First-principles data

| Formula | System | Method | net Bader charge on Te in the ground state [e] |
|---|---|---|---|
| GaP (gallium phosphide) | complex of Mg on the Ga site and Te on the P site, charge 0, atom: Te with 3 Ga at 2.61 Å and 1 Mg at 2.72 Å, part of the defect | DFT (r2SCAN) | -0.67 |